formula & symmetry & case & theory & remark & result \\
\hline
hafnium nitride HfN & P6$_{3}$/mmc, hexagonal & - & RPBE & doubtful & mean Fermi velocity 5.019 10⁵ m/s \\
hafnium zirconium titanium oxide HfZrTi$_{2}$O$_{8}$ & Pm, monoclinic & -1.5% uniaxial strain along [010] & DFT-PBEsol & - & calculated smallest direct gap 2.806 eV \\